First-principles data

NaLiMn(CO$_3$)(PO$_4$) (P2$_1$) was studied in HSE06, where its computed band gap equals 2.72 eV.
Within HSE06, MgGaCrO$_4$ (P4$_1$22) is found to have a computed band gap of 5.19 eV.
Within HSE06, monoclinic TlGa2UBr8 (P2/m) is found to have a computed band gap of 0.83 eV.
Within GW (G0W0@r2SCAN), Sr$_3$Nb$_2$O$_8$ (R$\bar{3}$m) is found to have a computed band gap of 6.47 eV.